DFT results

Compound, Space group, Case, Theory, Remark, Result, experiment
FeGe2, Fmmm, "+2% biaxial strain in the (001) plane, other dimensions held", PBEsol, -, density of states within about 0.4 eV of the Fermi energy 0.461 states/eV per atom; max. atomic spin moment m_s 1.383 Bohr magnetons; average in-plane stress (tensile positive) 6.440 GPa, "unstrained FeGe2 (I4/mcm): ordered moment 1 μB (for Fe, 4.2 K, approximate)"
rh-In2O3, -, +3% shear strain between [1-100] and [0001], r2SCAN, doubtful, harmonic average of the effective mass of holes over crystal directions 1.598 m₀, -
Sn3SiC4, P-43m, +1.2% biaxial strain in the (001) plane, PBE, -, ε(0) 14, -
As1 B2 N1, "P3m1, #156", at 2 GPa, rev-vdW-DF2, -, a 2.739 angstrom; c 19.53 angstrom; D_calc 4.339 g/cm³; avg. NN distance r_NN 1.774 angstrom; d_avg (As site to first-shell neighbours) 2.067 angstrom, -
lead niobium titanium oxide (Pb2NbTiO6), "P4/mmm, #123", +3.6% biaxial strain in the (110) plane, LDA, -, a 3.964 angstrom; c 8.186 angstrom; D_calc 8.425 g/cm³; avg. NN distance r_NN 2.138 angstrom; smallest first-neighbour distance of titanium 1.982 angstrom; longest center-to-vertex distance in the Ti coordination polyhedron 2.035 angstrom, -
WMoSi4, Cmme, -, r2SCAN, -, mean atomic volume 13 Å³ per atom, -
Ge2 Nb1 Si2 Ti3, "Pmm2, #25", +1.6% biaxial strain in the (001) plane, PBEsol, -, density of states within about 0.2 eV of the Fermi energy 0.511 states/eV per atom; energy difference ΔE with respect to the unstrained lattice 6.945 meV/atom; average in-plane stress (tensile positive) 4.618 GPa, -
Ge2SiC, P-6m2, at 0.5 GPa, GFN1-xTB (tight binding), without LO-TO splitting, highest Γ-point phonon frequency 554 1/cm, -